Calculations on KLiZnTe2 (I-4m2) with WC yield a lowest q = 0 optical phonon frequency ν_opt (minus sign if imaginary) of 70.34 cm^-1. Calculations on VPd2Ge (I4/mmm) with PET-OMat-S (machine-learned potential) (remark: not the ground state) yield a lowest q = 0 optical phonon frequency ν_opt (minus sign if imaginary) of 103.2 cm^-1.